Computed values

According to transition-state theory with Eckart tunneling on r2SCAN-D4//ωB97X-D3(BJ), the gas-phase oxidative addition IrCp + NH3 → IrH(NH2)Cp (remark: the same calculation in ωB97M-V missed its lab check on rates; in ωB97M-V at 300 °C it's limited by collisions, so only an upper bound; needs a change of spin, so may be far slower; overstated, as the saddle lies below the reactants; may be far slower at low pressure; strong spin-orbit coupling is left out) has a common logarithm of the limiting high-pressure second-order rate constant in cm³/(molecule·s) at 100 °C via the triplet pathway of -9.3, a common logarithm of the limiting high-pressure second-order rate constant in cm³/(molecule·s) at 200 °C via the triplet pathway of -9.2, a common logarithm of the limiting high-pressure second-order rate constant in cm³/(molecule·s) at 300 °C via the triplet pathway of -9.2 and a common logarithm of the limiting high-pressure second-order rate constant in cm³/(molecule·s) at 400 °C via the triplet pathway of -9.1.